{"formula": "amorphous InGaZnO4 of low density (5.24 g/cm³)", "case": "Ga atom (neighbours O at 1.82, 1.82 and 1.83 Å; H at 1.63 Å; nearest metal Zn at 2.66 Å; 1.63 Å from the defect) at interstitial H (charge -1; as H on metal; nearest metals Ga at 1.6 Å, Zn at 1.7 Å, In at 3.3 Å, Ga at 3.4 Å and In at 3.4 Å)", "xc": "HSE06 on r2SCAN geometries", "remark": "such values missed their lab check; a learned potential made the glass; usually not the lowest form at this charge; the sign means little, as η is near 1", "quadrupole coupling C_Q of ⁷¹Ga [MHz]": -8.0, "field-gradient asymmetry η": 0.89}